dielectric-dependent range-separated hybrid r2SCAN run on isolated Li adatom on an unsupported InSe monolayer finished: lowest-energy charge state for a mid-gap Fermi level = 1 e, most positive stable charge state = 1 e, stable charge state, min. = -1 e
RPBE//rev-vdW-DF2 run on elementary step CHOH* → COH* + H* at the Al/Co-terminated (110) surface of CoAl (remark: no saddle, as the path falls straight to the products; the top lies below the separated reactants or products) finished: activation energy along the proposed path, from the adsorbed reactant = -0.14 eV